Simulation summary

crystal, symmetry, functional, result
tetragonal MgZn2O3, I4/mmm, r2SCAN, "average lattice thermal conductivity at room temperature 14.29 W/(m·K); lattice thermal conductivity perpendicular to the c axis at room temperature 16.08 W/(m·K); κl,avg (300 K, no isotope scattering) 14.52 W/(m·K)"
Hg3S2Se, Cmc21, HSE06, cell volume per atom 27.1 Å3/atom